Calculated properties

Mo5Si3 film grown by thermal ALD from sequential MoI4 and Si3H8 exposures, in that order, on Si-terminated Mo5Si3(110), doses: 10 Pa for 2 s then 100 Pa for 10 s, with 5 s purges; a mean-field microkinetic model on r2SCAN+rVV10//rev-vdW-DF2 (worse than guessing on published processes) (remark: this model missed its lab check; growth from the precursor alone may be false; some by-products' volatility is assumed; no growth of Mo5Si3; that may be false, as this functional puts deposition too far uphill); net Mo growth per cycle (400 °C) 0.0085 atoms/nm²; net Si growth per cycle (400 °C) 0.017 atoms/nm²
(-111) face of monoclinic-phase HfO2 hydroxylated to 2.3 terminal and 2.3 bridging OH nm⁻² with 2.3 coadsorbed H2O nm⁻², surface O atom (bonded to 2 H and Hf; accepting an H bond from O, donating an H bond to N, donating an H bond to O; 0.3 Å below the adsorbate-free surface's top heavy atom) beside reacted Hf(NMe2)4 (split into C6H19HfN3 (with H from the slab, on Hf and O) and C2H7N (with H from the slab, with no bond to the surface)), 0.76 nm⁻² coverage; PBEsol ΔSCF on r2SCAN+rVV10 geometries (remark: its lab check passed, but had no case like this; other products may be lower); core-level O 1s binding energy (from the vacuum level of the adsorbate-free surface, calibrated to one measured line) 537.39 eV; core-level O 1s binding-energy shift (relative to the substrate's own line) 2.50 eV
bixbyite In2O3, Rh replacing In (Rh_In), charge +2, spin 1, on the In site with 6 O at a mean 2.18 Å, about Ci symmetry, nucleus: O with 4 In at 2.10 to 2.29 Å, 3.99 Å from the atom with the most spin, mean of 2 alike; PBEsol on HSE06 geometries; isotropic ¹⁷O hyperfine coupling a -3.10 MHz; axial ¹⁷O hyperfine coupling b (A∥ = a + 2b) -1.94 MHz; quadrupole coupling eQVzz/h of ¹⁷O -1.62 MHz; net spin on the atom (in its Voronoi cell) 0.047 electrons
α-cristobalite SiO2(101) surface with 4.9 single silanol groups per nm², band of the O-H stretch of weakly hydrogen-bonded OH bonded to Si (the higher in wavenumber of 2 such; one mode per cell) at the reacting site after the step O-SiMe3* + ZnEt2 → O-ZnEt* + SiMe3Et (earlier: SiMe3(NMe2) binds at O-H and loses NMe2 as HNMe2), 1.6 nm² per periodic cell; DFT-PBEsol (remark: not checked against measurements; the product may have lower forms); infrared intensity (per cell, field normal to the surface) 120 km/mol
the gas-phase reaction CHCCHCCO → CHCCCCO + H; CCSD(T)//PBE0-D3(BJ); reaction enthalpy at 298 K 352.3 kJ/mol
α-quartz GeO2 (P3121), P replacing Ge adjacent to a Ge-site vacancy (P_Ge–V_Ge), charge -1, atom: O with 1 P at 1.47 Å, 1.5 Å from the defect; r2SCAN ΔSCF (remark: such values missed their lab check); core-level O 1s binding-energy shift (relative to the perfect crystal) -2.02 eV; initial-state part of the O 1s shift (relative to the perfect crystal) -2.56 eV; final-state (screening) part of the O 1s shift (relative to the perfect crystal) 0.54 eV
reaction Ru(CH3)Cp(CO)2* → Ru(CH2)Cp(CO)2* + H* on Ru(0001) precovered with 1.9 (Cp) per nm², slab cell with a surface area of 1.59 nm²; optB88-vdW//rev-vdW-DF2 (remark: the same calculation in rev-vdW-DF2 missed its lab check on clean surfaces' barriers; the clean surface's value is doubtful); energy of the transition state less that on the clean surface, both relative to the gas 0.18 eV
F-terminated α-Al2O3(0001) (15.3 F/nm²), reaction Al(CF3COO)2* + F* → Al vacancy + AlF(CF3COO)2(g) at a top Al atom (originally bonded to 3 O and 3 F), 1.37 nm² slab cell; rev-vdW-DF2//r2SCAN+rVV10 (remark: not checked against measurements; a state may be metastable); desorption energy of the etch product 2.18 eV
the aqueous cleavage of the Ge-O bond of Ge(OH)F2-OSiH3 (a cluster model of SiGe's oxide) by HF with H3O⁺, 3 further explicit waters, etchant at 1 mol/L, its parts already together, associative path; PBE0-D3(BJ)/SMD//B3LYP-D4 (remark: this method missed its lab check; in ωB97M-V/SMD it lies below a neighboring minimum, so is no barrier from that side); Gibbs energy of the first transition state relative to the separated reactants (Ge-F forms and H transfer, 25 °C) 30.6 kJ/mol; Gibbs energy of the third transition state relative to the separated reactants (2 H transfers, 25 °C) -1.5 kJ/mol
amorphous In-Ga-Zn oxide (In:Ga:Zn = 2:1:3), O atom (bonded to 2 In and 2 Zn; 3.95 Å from the defect) at interstitial H (charge -1; as H on metal; nearest metals Zn at 1.6 Å, In at 1.9 Å, Zn at 2.4 Å, Zn at 2.5 Å and Ga at 2.9 Å); LAK on r2SCAN geometries (remark: such values missed their lab check; a learned potential made the glass; usually not the lowest form at this charge); quadrupole coupling C_Q of ¹⁷O -0.56 MHz
interstitial H in amorphous In-Hf-O with an In/Hf atomic ratio of 5/1, simulation cell of 155 atoms, sample ID 2; DFT-r2SCAN (remark: a learned potential made the glass; the activation energy is too high, to judge by measurements on In-Ga-Zn oxides); long-range migration barrier from the deepest site (charge +1) 1.18 eV
bare, unpassivated (101) surface of the anatase polymorph of TiO2, surface Ti atom (bonded to 5 O, and to Cl of the adsorbate; 0.8 Å below the adsorbate-free surface's top heavy atom) beside intact adsorbed Si2Cl6, 0.86 nm⁻² coverage; r2SCAN ΔSCF on r2SCAN+rVV10 geometries (remark: its lab check passed, but had no case like this; its calibration, in a metal, may not carry over; at best metastable, as a reacted form is lower; less sure for a transition metal in a compound); core-level Ti 2p3/2 binding energy (from the vacuum level of the adsorbate-free surface, calibrated to one measured line) 463.27 eV
AlH(CH3)2/RuAl(100) (Al termination, PF3 precoverage 1.9 nm⁻²), slab cell with a surface area of 1.07 nm²; r2SCAN+rVV10//rev-vdW-DF2 (remark: the same calculation in rev-vdW-DF2 missed its lab check on clean surfaces; it may split as it lands); adsorption energy (negative if bound) -2.41 eV; change in adsorption energy from the clean surface (positive if weaker) -0.17 eV
beta-Ga2O3, Be replacing Ga adjacent to Ca replacing Ga (Be_Ga–Ca_Ga), charge 0, at a 6-fold site of Ga and a 4-fold site of Ga, C1 symmetry, local vibrational mode: the highest of 2; DFT-r2SCAN; share of the mode's kinetic energy (on the defect's Be) 0.63; share of the mode's kinetic energy (on an O 1.56 Å from the defect's Be) 0.18; share of the mode's kinetic energy (on an O 1.58 Å from the defect's Be) 0.06
amorphous indium zinc oxide with an atomic In:Zn ratio of 1:3, O atom (bonded to 1 In and 3 Zn; 3.17 Å from the defect) at an O vacancy (charge +2; the missing O was bonded to 2 In and 2 Zn; nearest metals In at 2.4 Å, In at 2.5 Å, Zn at 2.5 Å, Zn at 2.9 Å and Zn at 2.9 Å); DFT-r2SCAN (remark: such values missed their lab check; a learned potential made the glass); quadrupole coupling C_Q of ¹⁷O 2.67 MHz; field-gradient asymmetry η 0.36
Ge-H bond breaking of GeH2(SiH3)-H, modeling SiGe, by water with the help of H3PO4 in aqueous medium, 1 M etchant, +3 explicit H2O, direct reaction, no adduct formed; ωB97M-V/SMD//B3LYP-D4 (remark: this method missed its lab check); Gibbs energy of the reactant complex relative to the separated reactants (25 °C) 27.4 kJ/mol; Gibbs energy of the transition state relative to the separated reactants (Ge-O forms, Ge-H breaks and 2 H transfers, 25 °C) 156.4 kJ/mol; Gibbs energy of the product complex relative to the separated reactants (25 °C) 32.3 kJ/mol
nitrogen-decorated oxygen vacancy close to the a-Al2O3/bixbyite-In2O3(001) interface, d_int = 1.2 Å (in a-Al2O3, from interface #1); DFT-HSE06 (remark: one site in one model; a metastable level; includes a wider rearrangement of the stack; this method missed its lab check); transition level above valence band of bixbyite In2O3 (+4/+3) 2.32 eV; transition level above valence band of bixbyite In2O3 (+3/+2) 1.39 eV
gas-phase reaction BMe2(SiH3) → BMe2 + SiH3; a collision-limit estimate on CCSD(T)//PBE0-D3(BJ) (remark: not checked against measurements); log10 of an upper bound on the high-pressure rate constant in s⁻¹ (200 °C) -20.0; log10 of an upper bound on the high-pressure rate constant in s⁻¹ (300 °C) -13.3; log10 of an upper bound on the high-pressure rate constant in s⁻¹ (400 °C) -8.6
Nb (Im-3m), substrate-free layer, 1.82 nm thick, parallel to the (111) plane, at 300 K, for charge transport in the [1-21] direction in a slab of 19 atomic planes; PBEsol + non-self-consistent spin-orbit coupling on rescaled r2SCAN geometries (remark: not checked against measurements; functionals differ widely on its moments); ballistic conductance per width 14.8 G₀/nm; ballistic conductance per cross-sectional area 0.637 ×10¹⁵ S/m²; ratio to the bulk's ballistic conductance per area 0.331; ratio to the bulk's conductivity (at the same constant relaxation time) 0.133
single quintuple layer of Al2S2Se in the α-In2Se3 type with S-Al-Se-Al-S atomic sheets from the bottom, optimized from a polar initial structure, lower metal tetrahedrally and upper metal octahedrally coordinated; r2SCAN+rVV10 (remark: another form is lower than the polar one); lattice constant 3.610 Å
HfSiO4 (I41/amd), Si on the Hf site adjacent to Y replacing Hf (Si_Hf–Y_Hf), charge 0, spin 1/2, about Cs symmetry, nucleus: Y with 8 O at 2.20 to 2.50 Å, part of the defect, 2.5 Å from the atom with the most spin; r2SCAN on HSE06 geometries (remark: a lower, rearranged state exists); net spin on the atom (in its Voronoi cell) -0.005 electrons
gas-phase ligand exchange Co(acac)2 + SiH(CH3)3 → CoH(acac) + Si(CH3)3(OC(CH3)(CHC(CH3)(O))), acac: acetylacetonate; ωB97X-D3(BJ); Co-O distance (reacting bond in the first reactant) 1.95 Å; Co-O Mayer bond order (reacting bond in the first reactant) 0.97; Hirshfeld charge on the Co in the first reactant 0.43 e; Si-H distance (reacting bond in the second reactant) 1.49 Å; Si-H Mayer bond order (reacting bond in the second reactant) 0.94; Hirshfeld charge on the Si in the second reactant 0.36 e
H-terminated Ge(001)-(2×1) with Si as the outermost atomic layer, reaction H* + H* → H2(g) (recombinative desorption) at neighbouring atoms of two dimers in one row (Si-H and Si-H), in-plane supercell area 2.56 nm²; r2SCAN+rVV10; zero-point correction to the activation barrier -0.10 eV; zero-point correction to the reaction energy (to the separated products) -0.15 eV
amorphous indium gallium oxide with an atomic In:Ga ratio of 2:1, O atom (neighbours Ga at 1.82 Å (which has 4 O), Ga at 1.94 Å (5 O), In at 2.16 Å (6 O)), melt-quench model no. 5, without defects; LAK ΔSCF on r2SCAN geometries (remark: not checked against measurements; a learned potential made the glass); core-level O 1s binding-energy shift (relative to its element's mean in the defect-free film) -0.27 eV
gaseous Ge(SiCl3)Cl3, name: trichloro(trichlorosilyl)germane; binary-encounter-Bethe (BEB) theory on Hartree-Fock orbitals with an ωB97M-V threshold (remark: this method missed its lab check); peak total electron-impact ionization cross section 22.3 Å²
Si2H6 on NH2/H-terminated Si(100)-(2×1), one of each per dimer, with the NH2 groups all on one side of the dimer row, molecular adsorption, coverage 0.85 nm⁻²; r2SCAN+rVV10 (remark: at best metastable, as a reacted form is lower in r2SCAN+rVV10; some Bader basins are ill defined); net Bader charge on the adsorbate -0.01 e
interfacial N dangling bond backed by three Ga, with F added, in HfO2/GaN(0001), distance from interface 2 1.2 Å, within GaN, (000-1) N-face in contact with HfO2; DFT-HSE06 (remark: one site in one model; the site was built around H, so may be tight; a lower structure may be missing; the passivant doesn't stay bonded at the defect; the defect moves or rebonds away from this site; its depth differs with its charge; not checked against measurements); passivation reaction energy (negative if exothermic) exchanging atoms with F2 molecules (Fermi level at mid-gap of GaN) -2.15 eV; passivation reaction energy (negative if exothermic) from HF, releasing 1/2 H2 (Fermi level at mid-gap of GaN) 0.75 eV
Au self-diffusion along the Σ5 (001) twist grain boundary in fcc Au; DFT-PBEsol (remark: the same calculation in r2SCAN missed its lab check); migration barrier of the Au vacancy (along [310]) 0.08 eV; migration barrier of the Au vacancy (along [-130]) 0.04 eV
zircon-type ZrSiO4, O-site vacancy adjacent to an O-site vacancy (V_O–V_O), charge -3, spin 1/2, about C1 symmetry, nucleus: O with 1 Si at 1.61 Å and 2 Zr at 2.18 to 2.42 Å, 3.73 Å from the atom with the most spin; r2SCAN on HSE06 geometries; net spin on the atom (in its Voronoi cell) 0.019 electrons
excess Au atom in non-crystalline Ni50Ta50, seeded in the largest open-volume sites and relaxed, site-averaged; RPBE on r2SCAN geometries (remark: the same calculation in r2SCAN missed its lab check; a learned potential made the glass; other atoms move most in some hops; single hops understate the barrier to diffusion); barrier of the easiest single hop 2.12 eV
monoclinic ZrO2, Si replacing Zr adjacent to interstitial H (Si_Zr–H_i), charge 0, spin 1/2, about C1 symmetry, nucleus: O with 1 Si at 1.66 Å and 2 Zr at 2.15 to 2.20 Å, 1.66 Å from the atom with the most spin; DFT-HSE06 (remark: this charge is never the stable one); principal ¹⁷O hyperfine value (smallest in size) -42.6 MHz; principal ¹⁷O hyperfine value (middle in size) -43.4 MHz; principal ¹⁷O hyperfine value (largest in size) -82.1 MHz; core-polarization part of the isotropic ¹⁷O hyperfine coupling 9.88 MHz
(001)-oriented polar orthorhombic ZrO2 (space group Pca2_1) between short-circuited (110)-oriented molybdenum electrodes, 8 cation planes thick, bcc Mo strained to fit the film, abrupt single-domain model, polarization counted from cubic fluorite, with 1/2 O added for each outermost cation at its top interface, polarized toward the top interface; RPBE on r2SCAN+rVV10 geometries (remark: not checked against measurements); out-of-plane electric field in the film (negative if it opposes the polarization) -0.1 MV/cm